Calculated properties

formula & space group & case & method & remark & result \\
\hline
aluminum (Al) & Fm-3m, cubic & indium impurity atom on the (111) facet, unreconstructed stepped (332) slab, type-B close-packed step edge with a triangular microfacet, terraces 13.1 Å across, 8.5 Å of step per In impurity, with In on an outermost-layer Al site at the centre of the terrace taken as zero & r2SCAN+rVV10 on rescaled PBEsol geometries & not checked against measurements & site energy (in place of a step-edge Al atom) -0.33 eV; site energy (in place of a top-layer Al atom at the step's foot) 0.39 eV; site energy (attached to the step as an adatom, with the extra Al atom at the bulk's energy) -0.27 eV; site energy (as an adatom on the terrace, with the extra Al atom at the bulk's energy) 0.21 eV \\
germanium (Ge) & P6$_3$/mmc, hexagonal & substitutional O on the Ge site at the I3 (T2) (0001) stacking fault, net charge 0, measured from its energy on the bulk site & HSE06 on r2SCAN geometries (VASP) & not checked against measurements & site energy (1.2 Å from the fault's middle, in hexagonal stacking) 0.075 eV; site energy (2.1 Å from the fault's middle, in cubic stacking) 0.049 eV; site energy (4.5 Å from the fault's middle, in cubic stacking) 0.048 eV \\
cadmium selenide (CdSe) & P6$_3$mc, hexagonal & substitutional Hg solute on the Cd site at the (0001) deformation fault (I2), net charge 0, measured from its energy on the bulk site & r2SCAN (VASP) & not checked against measurements & site energy (0.4 Å from the fault's middle towards the cation face, in cubic stacking) -0.009 eV; site energy (3.1 Å from the fault's middle towards the anion face, in cubic stacking) -0.003 eV; site energy (4.0 Å from the fault's middle towards the cation face, in hexagonal stacking) -0.007 eV; site energy (11.1 Å from the fault's middle towards the cation face, in hexagonal stacking) 0.000 eV \\
copper (Cu) & Fm-3m, cubic & germanium impurity atom on the (111) facet, (557) vicinal, no reconstruction, ⟨110⟩/{100} steps, terrace width 12.4 Å, Ge–Ge separation 7.6 Å parallel to the step, energy zero: Ge_Cu in the surface layer at mid-terrace & PBEsol & not checked against measurements; sensitive to the k-mesh & site energy (in place of a step-edge Cu atom) -0.13 eV; site energy (in place of a top-layer Cu atom at the step's foot) 0.25 eV; site energy (attached to the step as an adatom, with the extra Cu atom at the bulk's energy) 0.14 eV; site energy (as an adatom on the terrace, with the extra Cu atom at the bulk's energy) 1.00 eV \\